With DFT (LDA), we obtain for the (10-10) surface of YAuIn (P-62m) (13.2 Å film) (remark: doubtful: it includes the strain energy of another functional's geometry) a surface energy per unit area of 1.7 J/m².
Calculations on Al5P3Sb2 (Imm2) with r²SCAN+rVV10 yield a calculated minimum vertical band gap of 0.992 eV.
With HSEsol, we obtain for a neutral vacancy on the Se sublattice (VSe) (next to 2 Ir and 1 Ni) in IrNiSe4 (C2/m) (supercell of 36 atoms) an electronic DOS in a window of about ±0.4 eV centered on the Fermi energy of 0.286 states/eV per atom.
With DFT-PBEsol, we obtain for a neutral As vacancy (site 4 of 5) in In5Al3P3As5 (Pm) (32-atom cell, from the pure elements) an energy of formation of 3.3 eV.
With DFT (LDA), we obtain for a Cl dopant on an O site (ClO) (site 2 of 2) in K3YB2O6 (Pnnm) (1 in every 24 substituted) (remark: doubtful) a total spin moment per cell of 0.017 μ_B and a maximum local spin moment of 0.002 μ_B.
Calculations on a P dopant on a B site (PB) (10-fold site) in Mn5B3 (Fmmm) (1 in every 12 substituted) with DFT-r2SCAN yield an electronic DOS in a window of about ±0.4 eV centered on the Fermi energy of 0.488 states/eV per atom, a spin polarization near the Fermi level of 47.72 %, a total spin moment per cell of 34.1 μ_B and a maximum local spin moment of 2.101 μ_B.
With HSEsol, we obtain for Y4ZnAl3 (110) (P4/mmm) (thickness t = 7.5 Å) a work function φ of 3.7 eV.
With DFT-r2SCAN, we obtain for a neutral Co-on-Pt antisite (CoPt) in Fe3Co4Pt (I4/mmm) (supercell of 32 atoms) a mean outward relaxation of the nearest neighbours around the defect of -0.037 Å and a maximum host-atom displacement of 0.085 Å.
With DFT (LDA), we obtain for a Zn dopant on an Ag site (ZnAg) (next to 5 Ag and 7 Au) in Au7Ag5 (C2/m) (1 in every 15 substituted) (remark: doubtful: it includes the strain energy of another functional's geometry) an energy of substitution of -0.4 eV.
Calculations on NiAu5In4 (C2/m) with DFT-r2SCAN yield a volume of 20 Å³ per atom.
With DFT-r2SCAN, we obtain for the (100) surface of Ru2CuAl6 (C2/m) (4.2 Å film) a calculated energy gap of 0.0 eV.
Calculations on Ta3Mo3C4 (110) (P4mm) (thickness t = 6.6 Å) with DFT-HSE06 yield a work function φ of 4.0 eV.
With rVV10, we obtain for a 2D form of Ti2MnTe6 (C2/m) (thickness 1 layer) a work function φ of 4.9 eV.
Calculations on Mo3IrPt2 (100) (P2/m) (thickness t = 9.7 Å) with r²SCAN+D3(BJ) yield a surface energy per unit area of 3.1 J/m².
Calculations on the (100) surface of NaAg2AsO4 (I-42m) (12.3 Å film) with r²SCAN+D3(BJ)-ATM yield a surface energy per unit area of 0.8 J/m².
With DFT-PBEsol, we obtain for Mn6Co5Pt (001) (Immm) (thickness t = 18.2 Å) an electronic DOS in a window of about ±0.2 eV centered on the Fermi energy of 0.951 states/eV per atom, a spin polarization near the Fermi level of 53.17 % and a maximum local spin moment of 3.438 μ_B.
With DFT-HSE06, we obtain for a neutral vacancy on the Sc sublattice (VSc) in Sc4RuIr3 (I4/mmm) (supercell of 32 atoms) an electronic DOS in a window of about ±0.4 eV centered on the Fermi energy of 0.344 states/eV per atom.
With PET-OMAD-S (machine-learned potential), we obtain for Hf2NbWC3 (P-1) an E_f of -0.7 eV/atom.
With PET-OMat-S (machine-learned potential), we obtain for a Ni dopant on a Mn site (NiMn) in Y2MnPt3Si4 (P-4m2) (1 in every 4 substituted) an energy of substitution of -0.6 eV.
Calculations on SmPtSi (I41md) with DFT-HSE06 yield a magnetic moment of 1.8 μ_B/atom.
With DFT-PBEsol, we obtain for ZnCdSn2O6 (R32) a strong-absorption edge at α = 10 × 10⁴ cm⁻¹ of 2.981 eV, a reflectance at 589 nm of 17.14 %, an index of refraction at 589 nm of 2.388, a 589 nm extinction coefficient of 0.223, an index of refraction at 193 nm of 2.285 and a 193 nm extinction coefficient of 0.951.
With DFT-HSE06, we obtain for the (001) surface of Y4PdNi (C2/c) (7.7 Å film) a calculated energy gap of 0.0 eV.
Calculations on a neutral Ga-on-Co antisite (next to 4 Ga and 4 Zn) in Co4ZnGa3 (P4/mmm) (32-atom cell) with DFT-PBEsol (remark: doubtful) yield a total spin moment per cell of 0.998 μ_B.
With HISS, we obtain for Hf3CoNi2Al3 (P-62m) a volume of 15 Å³ per atom.